Computed values

1. amorphous Si3N4 with 4.3 NH2 and 4.3 NH per nm², H2O adsorbed on a full inhibitor layer of butanoic acid (bound by nPrCOOH + NH2* → C4H7O2* + NH3; 4.3 per nm²), 1.16 nm² cell: transition-state theory on ωB97M-V//r2SCAN+rVV10 (remark: r2SCAN+rVV10 missed its lab check on layers' densities and losses; one patch of a glass that a learned potential made; the slab has a lower form) Arrhenius activation energy of molecular desorption (250 °C) 0.51 eV, log10 of the rate constant of molecular desorption in s⁻¹ (150 °C) 9.8, log10 of the rate constant of molecular desorption in s⁻¹ (250 °C) 11.0, log10 of the rate constant of molecular desorption in s⁻¹ (350 °C) 11.7, log10 of the rate constant of molecular desorption in s⁻¹ (450 °C) 12.3
2. a-HfO2 surface covered with fluorine at 6.7 atoms/nm², tetrakis(ethylmethylamido)hafnium adsorbed, simulation cell cross-section 1.19 nm²: transition-state theory on ωB97M-V//r2SCAN+rVV10 (remark: not checked against measurements; crowded by its periodic images; one patch of a glass that a learned potential made; the slab has a lower form) Arrhenius activation energy of molecular desorption (250 °C) 2.85 eV, log10 of the rate constant of molecular desorption in s⁻¹ (150 °C) -10.5, log10 of the rate constant of molecular desorption in s⁻¹ (250 °C) -4.0, log10 of the rate constant of molecular desorption in s⁻¹ (350 °C) 0.4, log10 of the rate constant of molecular desorption in s⁻¹ (450 °C) 3.5